DFT results

Crystal & Symmetry & Case & Theory & Remark & Hole mass (harmonic mean over directions) [m_e] \\
\hline
molybdenum(IV) telluride & #187 & ultrathin sheet, 1-layer & DFT-LDA & - & 0.700 \\
MgSiPAs & #24 & - & DFT (r2SCAN) & - & 0.318 \\
Ag$_2$SiSe$_3$ & #14 & - & DFT (r2SCAN) & - & 1.052 \\
Cu2Bi2O2SSe & P4mm & - & r2SCAN+D3(BJ) & - & 0.647 \\
Sb$_6$S$_4$Se$_2$Te$_3$ & #8 & - & r2SCAN+D3(BJ) & doubtful & 0.332 \\
MgPb$_3$S$_4$ & #166 & - & DFT-LDA & - & 0.187 \\
platinum disulphide & #166 & ultrathin sheet, thickness of 3 layers & rev-vdW-DF2 & - & 0.720 \\
KMgSbBr$_6$ & #149 & - & DFT (PBEsol) & doubtful & 5.909 \\